Computed values

At the r2SCAN+rVV10//rev-vdW-DF2 level, cyclo-[C(C(C)<sub>2</sub>)CHCHC(CH<sub>2</sub>)CHCH] on Ru(0001) (remark: the same calculation in rev-vdW-DF2 missed its lab check) shows a reaction energy of formation from gaseous CH<sub>4</sub> and gaseous H<sub>2</sub> of 10.13 eV. According to RPBE//rev-vdW-DF2, Mo((CH<sub>3</sub>)<sub>3</sub>CN)2(ads) on Mo<sub>3</sub>Si(110) (Si termination) (remark: the same calculation in rev-vdW-DF2 missed its lab check) has a formation energy w.r.t. Mo(s) + CH<sub>4</sub>(g) + NH<sub>3</sub>(g) + H<sub>2</sub>(g) of 7.31 eV. According to r2SCAN+rVV10//rev-vdW-DF2, the Ir adatom on Si-precovered Ir(111) (16.5 Si/nm²) (1.03 nm² cell) (remark: the same calculation in rev-vdW-DF2 missed its lab check on clean surfaces; the surface itself rearranges; the layer has a lower arrangement that the search missed; the layer is metastable) has a formation energy relative to Ir(s) of -0.86 eV and a change in E<sub>ads</sub> with respect to the pristine surface (positive = less strongly bound) of -2.80 eV. At the HSE06 (relaxed in HSE06) level, interstitial O in amorphous InGaZnO4 (cooled at 270 K/ps) (at a site where it rests at charge 0 as a peroxide ion, with O bonded to Ga at 1.84 Å, Zn at 2.01 Å, and O bonded to In at 2.13 Å, Fermi level at the conduction band minimum, against ½O2) (remark: a learned potential made the glass; not checked against measurements, and a related check on crystals missed; one site in one model) shows a defect formation energy E^f[X^q] for q = 0 of 1.08 eV and a defect formation energy E^f[X^q] for q = -2 of -0.96 eV. According to optB88-vdW//rev-vdW-DF2, CHNH on Mo(110) (remark: the same calculation in rev-vdW-DF2 missed its lab check) has an E<sub>form</sub> (ref. CH<sub>4</sub>(g), NH<sub>3</sub>(g), H<sub>2</sub>(g)) of -0.14 eV. At the optB88-vdW//rev-vdW-DF2 level, Mo(HF)NF4 adsorbed on Mo/N-terminated β-Mo2N(001) (remark: the same calculation in rev-vdW-DF2 missed its lab check; some starts fell apart, so it may be short-lived) shows a formation energy w.r.t. Mo(s) + HF(g) + NH<sub>3</sub>(g) + H<sub>2</sub>(g) of -4.82 eV. According to r2SCAN+rVV10//rev-vdW-DF2, NH on the Si-terminated PtSi(011) surface (axes b < a < c) (remark: the same calculation in rev-vdW-DF2 missed its lab check; the surface itself rearranges) has a reaction energy of formation from gaseous NH<sub>3</sub> and gaseous H<sub>2</sub> of 0.17 eV. According to optB88-vdW//rev-vdW-DF2, OOH on Rh(111) (remark: the same calculation in rev-vdW-DF2 missed its lab check; a bond is so stretched that an adsorbate may be little more than its pieces; some starts fell apart, so it may be short-lived) has a reaction energy of formation from gaseous H<sub>2</sub>O and gaseous H<sub>2</sub> of 2.96 eV. According to r²SCAN, a substitutional fluorine impurity (F_O) in amorphous In-Ga-Zn-O of composition In:Ga:Zn = 1:2:1 (at an O site originally bonded to Ga at 1.84 Å, Ga at 1.87 Å, Zn at 2.33 Å, Fermi level at the conduction band minimum, against ½F2 and ½O2) (remark: a learned potential made the glass; not checked against measurements; one site in one model) has a defect formation energy E^f[X^q] for q = +1 of -1.33 eV. According to HISS, HfO<sub>2</sub>/GaN(0001) interface with a nearby oxygen vacancy (2.5 Å into the amorphous HfO2 from interface 1, the Ga face, (0001), of GaN against HfO2, at a site bonded to 3 Hf, Fermi level at the VBM of GaN, against O2 molecules) (remark: one site in one model; the defect moves or rebonds away from this site; not checked against measurements) has an E^f (q = 0) of 4.99 eV. According to HSE06 (relaxed in HSE06), a substitutional chlorine impurity (Cl_O) in amorphous In-Ga-Zn-O of composition In:Ga:Zn = 3:1:1 (at an O site originally bonded to Ga at 1.87 Å, In at 2.18 Å, In at 2.25 Å, In at 2.30 Å, Fermi level at the conduction band minimum, against ½Cl2 and ½O2) (remark: a learned potential made the glass; not checked against measurements; one site in one model) has a defect formation energy E^f[X^q] for q = +1 of 2.61 eV. At the RPBE//rev-vdW-DF2 level, Ti(CH3NCH2)(N(CH3)2)2Cp adsorbed on N/Ti-terminated TiN(100) (remark: the same calculation in rev-vdW-DF2 missed its lab check) shows a formation energy w.r.t. Ti(s) + CH<sub>4</sub>(g) + NH<sub>3</sub>(g) + H<sub>2</sub>(g) of 13.36 eV. At the optB88-vdW//rev-vdW-DF2 level, Ta(CH3NCH2)(N(CH3)2)4 adsorbed on Al-terminated Al3Ta(110) (remark: the same calculation in rev-vdW-DF2 missed its lab check) shows a formation energy w.r.t. Ta(s) + CH<sub>4</sub>(g) + NH<sub>3</sub>(g) + H<sub>2</sub>(g) of 6.94 eV. According to rev-vdW-DF2, CFO on Co(0001) (remark: this method missed its lab check) has a formation energy w.r.t. H<sub>2</sub>O(g) + CH<sub>4</sub>(g) + HF(g) + H<sub>2</sub>(g) of 1.78 eV. At the RPBE//rev-vdW-DF2 level, Ta(CH<sub>3</sub>OH)(NH<sub>2</sub>) adsorbed on the N termination of epsilon-TaN(10-11) (remark: the same calculation in rev-vdW-DF2 missed its lab check) shows a formation energy w.r.t. Ta(s) + CH<sub>4</sub>(g) + H<sub>2</sub>O(g) + NH<sub>3</sub>(g) + H<sub>2</sub>(g) of 0.47 eV. At the rev-vdW-DF2 level, CCHCHCHC* on γ-TiAl(110) with Al termination (remark: this method missed its lab check) shows a reaction energy of formation from gaseous CH<sub>4</sub> and gaseous H<sub>2</sub> of 4.83 eV. According to rev-vdW-DF2, cyclo[CH(SiH)CHCHCHCH] adsorbed on Ni/Si-terminated NiSi(010) (axes b < a < c) (remark: this method missed its lab check) has an E<sub>form</sub> (ref. SiH<sub>4</sub>(g), CH<sub>4</sub>(g), H<sub>2</sub>(g)) of 3.58 eV. According to RPBE//rev-vdW-DF2, Nb(CH<sub>3</sub>O) adsorbate on NbSi<sub>2</sub>(10-12), Si-terminated (remark: the same calculation in rev-vdW-DF2 missed its lab check) has a formation energy w.r.t. Nb(s) + CH<sub>4</sub>(g) + H<sub>2</sub>O(g) + H<sub>2</sub>(g) of -0.30 eV. According to optB88-vdW//rev-vdW-DF2, Al(CH<sub>3</sub>)<sub>3</sub>I* on Al-terminated θ-CuAl<sub>2</sub>(001) (remark: the same calculation in rev-vdW-DF2 missed its lab check; some starts fell apart, so it may be short-lived) has a formation energy w.r.t. Al(s) + CH<sub>4</sub>(g) + HI(g) + H<sub>2</sub>(g) of -0.80 eV.